Computed values

free-standing ZrO2 slab (parent phase: polar orthorhombic Pca21, orientation: (001), cation layers: 12), polar axis c, 1×2 cell, with 1 × (O²⁻ added on the positive face and O²⁻ taken off on the negative face) per 53 Å² cell by r2SCAN+rVV10 (remark: not checked against measurements; rough, as the bare film leaves this phase) -> energy change ΔE on adding charges to the faces of the bare film, per pair (negative if exothermic) 1.315 eV
free-standing Hf0.5Zr0.5O2 slab (parent phase: polar orthorhombic Pca21, orientation: (001), cation layers: 6), polar axis c, Hf and Zr in alternate planes, with 1 × (F⁻ added on the positive face and H⁺ added on the negative face) per 26 Å² cell by r2SCAN on r2SCAN+rVV10 geometries (remark: not checked against measurements; rough, as the bare film leaves this phase) -> total-energy change per pair of compensating surface charges, relative to the bare film, with HF consumed (negative if favored) -0.951 eV